## amorphous InGaZnO4 cooled from the melt at 3 K/ps, Ga atom (bonded to 4 O; 3.55 Å from the defect) at an O vacancy holding one H (charge +1; as H on metal; the missing O was bonded to 3 In and 1 Zn; nearest metals Zn at 2.0 Å, In at 2.0 Å, In at 2.7 Å, In at 3.1 Å and Ga at 3.3 Å)
LAK on r²SCAN geometries results
remark: such values missed their lab check; a learned potential made the glass
C_Q (e²qQ/h) of ⁷¹Ga: -11.0 MHz